First-principles data

Pb₂SiGe₂C in P3m1, #156 by PBEsol => volume 23.5 Å³/atom
Ba-Y-Al compound BaY₃Al₈ in P3m1, #156 by r2SCAN => volume 21.4 Å³/atom